First-principles data

| crystal | symmetry | system | method | remark | result |
|---|---|---|---|---|---|
| N-vacancy defect near the interface between Al2O3 and Al0.25Ga0.75N(0001) | - | 1.5 Å deep in Al0.25Ga0.75N, interface 1, Ga-face (0001) Al0.25Ga0.75N/Al2O3 | TASK | one site in one model; a metastable level in HSE06; the defect moves or rebonds away from this site; a lower state of another sort isn't counted; the same calculation in HSE06 missed its lab check | thermodynamic charge transition level ε(+3/+2) referenced to the Al0.25Ga0.75N valence band maximum 1.17 eV |
| loss of one H atom from adsorbed H2O2 to the Rh(111) surface, leaving OOH* and H*, at an oxygen precoverage of 11.9 atoms per nm² | - | surface cell area 1.01 nm² | RPBE//rev-vdW-DF2 | the layer rearranges into a higher form than its reference, and a lower one may exist; an adsorbed state may be short-lived | Ea,rev (from separately adsorbed products) 0.11 eV |
| (111)-oriented silicon with its outermost atoms capped 1:1 by CH3 | - | F atom (bonded to Si of the surface) of reacted XeF2 (split into Xe (with no bond to the surface), CH3F (with CH3 from the slab, with no bond to the surface) and F (on Si)), surface coverage 0.87 nm⁻² | HSE06 ΔSCF on r2SCAN+rVV10 geometries | not checked against measurements; other products may be lower | ΔBE(F 1s) vs. F bonded to Xe in XeF2(g) -1.83 eV |
| SnSSe (S-Sn-Se from the top) on HfSe2 halfway between AbC AcB and AbC BaC stacking | - | atomic planes listed from the bottom, A/B/C for anions, layers strained to share one in-plane unit cell | r2SCAN+rVV10 | not checked against measurements | stacking energy ΔE_stack relative to the AbC AcB registry 19.60 meV per unit cell; d_int (distance between the layers' facing atomic planes) 3.293 Å; electrostatic potential jump from the vacuum below to the vacuum above -291.3 mV |
| reaction of the SiGe model cluster Ge(SiH3)2(OH)-SiH3 with OH⁻ and N(CH3)4⁺ in water that breaks the Ge–Si bond | - | 3 extra explicit H2O, [preassociated etchant] = 1 M, associative mechanism | r2SCAN-D4/SMD//B3LYP-D4 | this method missed its lab check | free energy of the pre-reaction complex with respect to the isolated reactants at 25 °C 0.8 kJ/mol; ΔG‡(TS1) vs. separated reactants (Ge–O formation + H transfer, 25 °C) 25.9 kJ/mol; free-energy difference at 25 °C (first intermediate, an adduct, minus separated reactants) 21.6 kJ/mol; relative Gibbs energy ΔG of INT2 (bond cleaved, incoming group bound to the central atom, 25 °C, separated reactants as zero) 73.6 kJ/mol; free energy of the H-transfer transition state TS3 relative to the isolated reactants at 25 °C 74.0 kJ/mol; free energy of the product complex with respect to the isolated reactants at 25 °C -1.7 kJ/mol |
| bare GaAs(110) | - | recoil ejection of Ga from the surface, kick 25° from the outward normal at a random open azimuth to the Ga atom, which has 3 Ga-As bonds to the surface and lies 0.66 Å below the highest atom, 1.35 nm² cell at 0 K | r2SCAN molecular dynamics | not checked against measurements; it probably has to squeeze past another atom; from the kinematics of one elastic head-on hit from behind, so not a sputtering threshold | minimum incident He ion energy to reach the recoil threshold 31.2 eV; minimum incident Ne ion energy to reach the recoil threshold 9.19 eV; minimum incident Ar ion energy to reach the recoil threshold 6.91 eV; minimum incident Kr ion energy to reach the recoil threshold 6.46 eV; minimum incident Xe ion energy to reach the recoil threshold 7.07 eV; electron energy Ee required to produce the threshold recoil in a head-on elastic collision 174 keV |
| Ga on Hf's site near the interface of amorphous HfO2 on amorphous InGa3Zn2O8 | - | 0.8 Å into the amorphous HfO2 from interface 2, at a site bonded to 6 O | HSE | one site in one model; a metastable level; involves a charge at which the stack's own anions bond to each other; this method missed its lab check | thermodynamic charge-state transition energy (+1/0) measured from the valence band top of amorphous InGa3Zn2O8 1.80 eV; separation between the amorphous InGa3Zn2O8 conduction-band edge and the +1/0 trap level, EC − Et 1.06 eV; thermodynamic charge-state transition energy (+1/0) measured from the valence band top of amorphous HfO2 1.73 eV; separation between the amorphous HfO2 conduction-band edge and the +1/0 trap level, EC − Et 3.83 eV |
| amorphous W36Si14N50 with one W atom replaced by Au | - | mean of the per-site values | PBEsol on r2SCAN geometries | not checked against measurements; a learned potential made the glass; some hops differ from the host atom's; only 1 site gave a value; sites were chosen for an easy hop of the host's atom | ΔQ relative to W self-diffusion (ΔEm − Eb, vacancy mechanism, Eb > 0 for attraction) -0.75 eV |
| monoclinic hafnium dioxide | P21/c, #14 | defect pair of a fluorine-on-oxygen substitution and a sulfur-on-oxygen substitution, charge 0, spin 1/2, on the O site with 3 Hf at a mean 2.08 Å and the O site with 3 Hf at a mean 2.08 Å, about C1 symmetry, nucleus: Hf with 6 O at 2.03 to 2.32 Å and 1 S at 2.40 Å, 4.45 Å from the atom with the most spin | r2SCAN on HSE06 geometries | hardly checked against measurements for such a metal; this charge is never the stable one; the orbital term is left out, and may be large; the isotropic part lacks core polarization | A_iso(¹⁷⁷Hf) 9.92 MHz; axial part (A∥ − A_iso)/2 of the ¹⁷⁷Hf hyperfine tensor 0.44 MHz |
| 4H-carborundum | P63mc, #186 | defect pair of an aluminum-on-silicon substitution and a boron-on-carbon substitution, 4H polytype, 0 charge state, at the C site with 4 Si neighbors at 1.89 Å and the Si site with 4 C neighbors at 1.89–1.90 Å | r²SCAN | such values missed their lab check | carbon 1s initial-state chemical shift in binding energy, referenced to the perfect lattice and averaged over the 2 atoms in the lower-valued of 2 distinct sets lying 2.5 Å from the centre of the defect -0.34 eV; initial-state ΔEB(C 1s) w.r.t. perfect crystal (one atom at r = 2.5 Å from defect center, higher-valued of 2 site types at this r) -0.24 eV; C 1s binding energy shift from the defect-free crystal in the initial-state approximation, for one atom 3.8 Å from the defect centre (lower value of 2 site types at this distance) 0.24 eV; initial-state ΔEB(C 1s) w.r.t. perfect crystal (one atom at r = 3.8 Å from defect center, higher-valued of 2 site types at this r) 0.36 eV; C 1s binding energy shift relative to defect-free bulk in the initial-state approximation (single atom 3.9 Å from the defect centre) 0.20 eV |
| amorphous SiO2 of ordinary density, built by bond switching | - | one HCl molecule, at one cell's bottleneck, in a ring of 7 Si and 7 O atoms, centred 2.27 Å from the nearest atom of the undisturbed glass, closest contact H to O 1.92 Å, at the transition state | r2SCAN+rVV10 | the glass is a bond-switching model; the top is approximate, as no saddle converged | maximum guest harmonic frequency in the frozen-host approximation 2840 cm^-1; 2nd highest harmonic frequency of the guest (host atoms fixed) 480 cm^-1; 3rd highest harmonic vibrational wavenumber of the guest in the rigid glass 430 cm^-1; 4th highest harmonic vibrational wavenumber of the guest in the rigid glass 250 cm^-1; 5th highest harmonic vibrational wavenumber of the guest in the rigid glass 210 cm^-1 |
| Sn(NMe2)4 adsorbed on bare GaN(10-10) | - | undissociated, 1.01 molecules/nm² | RPBE-D3//r2SCAN+rVV10 | not checked against measurements | adsorption energy E_ads (negative = exothermic) -4.13 eV |
| ZnSe (F-43m) with Al on 3.12% of the Zn sites (6.9×10²⁰ cm⁻³) | - | periodic array of neutral dopants, at the undoped r2SCAN lattice, no spin-orbit coupling | LAK on r2SCAN geometries | the same calculation in HSE06 missed its lab check; the sampled k-points may miss some valleys | EF − EV 3.387 eV; increase in the optical gap ΔEg,opt 1.188 eV; optical (conductivity) effective mass of electrons 0.406 m₀; ωp (unscreened) 1.53 eV |
| hafnium zirconate | Pc, #7 | defect pair of a strontium-on-hafnium substitution and a tungsten-on-hafnium substitution, polar orthorhombic phase, Hf and Zr in alternate (001) planes, charge +1, spin 1/2, about C1 symmetry, nucleus: Zr with 7 O at 2.02 to 2.33 Å, 2.1 Å from the atom with the most spin | HSE | this charge is never the stable one; the isotropic part is numerically unsure by about 3 MHz; the isotropic part lacks core polarization | smallest-magnitude principal value of the ⁹¹Zr hyperfine tensor 13.6 MHz; ⁹¹Zr principal hyperfine coupling constant of intermediate magnitude 14.9 MHz; ⁹¹Zr hyperfine interaction tensor eigenvalue of greatest magnitude 16.9 MHz |
| P-4m2 GaAlAs2 with 3.4×10²⁰ S atoms/cm³ occupying 1.56% of the As positions | - | ordered alloy, periodically repeated neutral dopants, lattice constants fixed at the undoped r2SCAN values, no SOC | TASK on r2SCAN geometries | not checked against measurements; the sampled k-points may miss some valleys | Fermi level position with respect to the conduction band edge (EF − Ec) 0.341 eV |
| zinc monoxide | - | ruthenium-on-zinc substitution, total spin moment of 0 μB in the +2 charge state and 1 μB in the +1 charge state, with a metastable structure in the +1 charge state | DD-r2SCAN | a lower electronic state was found; such values missed their lab check | relaxation energy in charge state +2, from the equilibrium geometry of charge state +1 1.23 eV; Huang-Rhys parameter for charge state +2, from the relaxed geometry of charge state +1 27; effective phonon energy ħΩ in charge state +2, along the +2/+1 configuration coordinate 42 meV; relaxation energy in charge state +1, from the equilibrium geometry of charge state +2 1.25 eV; Huang-Rhys parameter for charge state +1, from the relaxed geometry of charge state +2 30; effective phonon energy ħΩ in charge state +1, along the +2/+1 configuration coordinate 38 meV |
| Sr- and W-codoped o-HfO2 (Pca2₁), Sr at 6.25% and W at 6.25% of the cation sublattice | - | at zero stress, one Hf28Sr2W2O64 SQS realization, spatially uniform switching, roles of polar and spacer layers exchanged | GGA-PBEsol | the same calculation in r2SCAN+rVV10 missed its lab check; another path to the same state is lower; real films switch at far lower fields | forward-switching intrinsic Ec, from the steepest gradient of the energy–polarization path 8.7 MV/cm; Ec (intrinsic, max. path slope, backward) 11.2 MV/cm |
| initially bare TiN(100), then modified (N replaced by 2 O: 11.2 per nm²) | - | recoil ejection of O from the surface, kick along the outward normal to the O atom, which has 2 O-Ti bonds to the surface and lies 0.08 Å below the highest atom, 0.71 nm² cell at 0 K, one trajectory after a recoil of 11.31 eV | r2SCAN molecular dynamics | - | instantaneous Ek of O in the surface-normal direction at 4.71 fs 9.91 eV; instantaneous Ek of O in the surface-normal direction at 9.97 fs 7.06 eV; instantaneous Ek of O in the surface-normal direction at 15.22 fs 4.71 eV; instantaneous Ek of O in the surface-normal direction at 22.88 fs 3.17 eV; instantaneous Ek of O in the surface-normal direction at 31.93 fs 2.16 eV; instantaneous Ek of O in the surface-normal direction at 42.42 fs 1.48 eV |
| a shorted capacitor of polar (Pca21) Hf0.5Zr0.5O2 (001) on Ti-ended TiN(111) and under Nb-ended NbN(111) | - | 8 cation planes thick, ordered alloy, rock-salt TiN and rock-salt NbN strained to fit the film, abrupt single-domain model, polarization counted from cubic fluorite, at the bottom electrode | r2SCAN+rVV10 | this method missed its lab check; an electrode reconstructed; includes any change in the interface's bonding | λ_eff of the electrode/film interface 0.044 Å |
| reaction Ru(cymene)(tmm)* → Ru(cymene)* + tmm* on Ru(0001) precovered with 5.0 H per nm² | - | 1.59 nm² cell, cymene: p-cymene, tmm: trimethylenemethane | RPBE//rev-vdW-DF2 | the search may have missed a lower arrangement of the layer; any barrier to entering the layer is left out; DFT didn't follow the whole path | transition-state energy referenced to the vapour-phase reactant 1.64 eV |
| the gas-phase dissociative ionization e⁻ + TaF4(NiPr2) → TaF3(NiPr2) + F⁺ + 2 e⁻ | - | - | r2SCAN-D4//ωB97X-D3(BJ) | not checked against measurements | 0 K thermochemical threshold energy 23.62 eV |
| β-Si3N4(10-10) slab terminated by 4.5 NH2 and 4.5 NH per square nanometer of surface | - | surface Si atom (bonded to 3 N, and to S of the adsorbate; 1.7 Å below the adsorbate-free surface's top heavy atom) beside the adsorbed product of the step NH2* + H2S → SH* + NH3, surface coverage 0.76 nm⁻² | PBEsol ΔSCF on r2SCAN+rVV10 geometries | its lab check passed, but had no case like this; the product may have lower forms | Si 2p3/2 BE (vs. E_vac of the adsorbate-free surface, one-point calibration to experiment) 105.67 eV; Si 2p3/2 binding energy shift relative to the substrate peak 0.22 eV |
| molybdenum | Im-3m, #229 | Si_Mo + O_i defect complex, supercell size: 108 sites | PBEsol on rescaled r2SCAN geometries | not checked against measurements; the interaction reaches far, so further shells and periodic images may matter; only an order of magnitude, with no vibrational entropy | base-10 logarithm of the mass-action constant for pair formation at 100 °C (dilute solution, concentrations per host atom) 11.4; base-10 logarithm of the mass-action constant for pair formation at 400 °C (dilute solution, concentrations per host atom) 6.5 |
| amorphous Ga-Zn oxide (Ga:Zn = 2:1) | - | H atom (neighbours Ga at 1.69 Å (which has 2 O), Zn at 1.83 Å (4 O); nearest O at 2.58 and 2.77 Å) at an O vacancy holding one H (charge 0; as H on metal; the missing O was bonded to 2 Ga and 1 Zn; nearest metals Zn at 1.7 Å, Ga at 2.1 Å, Ga at 2.5 Å, Ga at 3.0 Å and Ga at 3.2 Å) | r²SCAN | not checked against measurements; a learned potential made the glass; it may ionize in a larger cell; this form is never the stable one in HSE06 | isotropic hyperfine coupling a_iso(¹H) 109 MHz; smallest-magnitude principal value of the ¹H hyperfine tensor 103 MHz; ¹H hyperfine coupling tensor principal component (intermediate in magnitude) 104 MHz; strongest principal hyperfine coupling to the hydrogen-1 nucleus 120 MHz |
| amorphous InGaZnO4 with 6.9 OH per nm² | - | band of the Al-O stretch of O bonded to Al, Ga and In (mixed with the In-O stretch of O bonded to Al, Ga and In; the lower in wavenumber of 2 such; one mode per cell) at the reacting site after the step O-H* + O-AlMe2* → (O)2AlMe* + CH4 (earlier: AlMe3 monomer binds at O-H and loses Me as CH4), 1.2 nm² cell | r2SCAN+rVV10 | one small patch, and a learned potential made the glass; noisy force constants; the product may have lower forms | Cartesian harmonic force constant k coupling the two atoms along their bond 9.7 eV/Å²; band composition (share of the assigned motion) 45 % |
| an extra La atom in amorphous Y2Si2O7 | - | charge +2, Fermi level at mid-gap, mean over cells' lowest sites | HSE06 on r2SCAN geometries | not checked against measurements; a learned potential made the glass; charge or spin leaves the guest in some cells | solution energy with a gas-phase La atom as reference -6.72 eV |
| gas-phase oxidative addition TaHCp2 + NH3 → TaH2(NH2)Cp2 | - | - | ωB97M-V//ωB97X-D3(BJ) | this method missed its lab check on activation energies; strong spin-orbit coupling is left out | ΔH‡ (298 K, triplet path, vs. separated reactants) 125.9 kJ/mol |
| a-In-Ga-O (cation ratio In:Ga = 3:1) | - | In atom (neighbours O at 2.11, 2.14, 2.16 and 2.21 Å; nearest metal In at 2.90 Å; 2.14 Å from the defect) with the most spin in its sphere at an O vacancy with one H 3.4 Å away (charge 0; as H on metal; the missing O was bonded to 2 In and 1 Ga; the metals nearest to the vacant site are In at 2.0 Å, In at 2.1 Å, In at 3.4 Å, In at 3.5 Å and In at 3.7 Å) | LAK on r2SCAN geometries | a learned potential made the glass; this form is never the stable one in HSE06 | s contribution to the local spin moment in the PAW sphere 0.089 electrons; on-site p spin magnetisation within the PAW radius 0.071 electrons; atomic d spin population ρd within the PAW radius 0.006 electrons |
| amorphous In-Ga-Zn-O (In:Ga:Zn = 3:2:1) | - | H atom (neighbours Zn at 1.85 Å (which has 4 O), In at 1.87 Å (4 O); nearest O at 2.51 and 2.54 Å) at interstitial H (charge -1; as H on metal; nearest metals Zn at 1.8 Å, In at 1.9 Å, Ga at 2.6 Å, Ga at 3.0 Å and In at 3.0 Å) | r²SCAN | such values missed their lab check, which had only other elements; a learned potential made the glass; usually not the lowest form at this charge | ²H C_Q 0.039 MHz; electric field gradient asymmetry parameter 0.31 |
| aqueous Si-Si cleavage reaction between HF and the Si(SiH3)(OH)2-SiH3 cluster model of silicon | - | 1 further explicit water, etchant at 1 mol/L, associative path | ωB97M-V/SMD//B3LYP-D4 | this method missed its lab check | gas-phase electronic component of the free-energy barrier at 25 °C 124.1 kJ/mol; continuum solvation component of the Gibbs free energy barrier at 25 °C -76.6 kJ/mol; zero-point correction to the Gibbs free energy barrier at 25 °C 0.8 kJ/mol; thermal enthalpy component of the free energy barrier at 25 °C 0.2 kJ/mol; entropic contribution (−TΔS‡) to the Gibbs free energy of activation at 25 °C 40.2 kJ/mol |
| amorphous In-Ga-Zn-O (In:Ga:Zn = 1:1:2) | - | O atom (bonded to 1 In, 1 Ga and 1 Zn at 1.82 to 2.02 Å), defect-free, melt-quenched sample 7 | r²SCAN | such values missed their lab check; a learned potential made the glass | C_Q (e²qQ/h) of ¹⁷O 5.46 MHz; electric field gradient asymmetry parameter 0.69 |
| decomposition of adsorbed Mo(NH3)(PF3)2 to adsorbed Mo(PF3)2 and NH3 over the Mo/N-terminated (001) surface of β-Mo2N | - | - | harmonic transition-state theory on r2SCAN+rVV10//rev-vdW-DF2 | the same calculation in rev-vdW-DF2 missed its lab check on barriers | base-10 logarithm of the forward reaction rate constant in s⁻¹ at 200 °C 4.9; base-10 logarithm of the forward reaction rate constant in s⁻¹ at 300 °C 6.3; base-10 logarithm of the forward reaction rate constant in s⁻¹ at 400 °C 7.4 |